According to rVV10, Cu₂RhF₆ [#148] (remark: without LO-TO splitting) has an ω_max(Γ) of 487 cm⁻¹.

At the r2SCAN+D3(BJ) level, C4HClN2S2 [P21/c] (at 0.5 GPa) (remark: without LO-TO splitting) shows an ω_max(Γ) of 3171 cm⁻¹.

At the DFT (PBEsol) level, HfSn3O8 [Cmmm] (-0.75% biaxial strain in the (100) plane) (remark: without LO-TO splitting) shows an ω_max(Γ) of 770 cm⁻¹.

At the DFT (PBEsol) level, V₂Mn₃CoSi₂ [#160] (remark: without LO-TO splitting) shows an ω_max(Γ) of 383 cm⁻¹.

According to PET-OMat-S (machine-learned potential), Sn₅Ge₄Si₃ [#156] (remark: without LO-TO splitting) has an ω_max(Γ) of 350 cm⁻¹.

At the DFT (PBEsol) level, ZrVNbSb [#139] (remark: without LO-TO splitting) shows an ω_max(Γ) of 236 cm⁻¹.

At the MACE-MPA-0 (machine-learned potential) level, NbVRh6 [P-6m2] (remark: without LO-TO splitting) shows an ω_max(Γ) of 221 cm⁻¹.

According to PET-OMat-S (machine-learned potential), Pb6S2SeTe3 [Pmmm] (remark: without LO-TO splitting) has an ω_max(Γ) of 173 cm⁻¹.

At the DFT (PBEsol) level, rock-salt yttrium mononitride (-1.6% isotropic strain within the (110) plane) (remark: without LO-TO splitting) shows an ω_max(Γ) of 248 cm⁻¹.

At the EAM (force field) level, Fe2Co3PdNi2 [Cmmm] (remark: without LO-TO splitting) shows an ω_max(Γ) of 289 cm⁻¹.

According to PET-OMAD-S (machine-learned potential), YTiPt₂ [#123] (remark: without LO-TO splitting) has an ω_max(Γ) of 311 cm⁻¹.

At the DFT (LDA) level, gamma titanium aluminide (+1.5% axial strain in the [110] direction) (remark: without LO-TO splitting) shows an ω_max(Γ) of 319 cm⁻¹.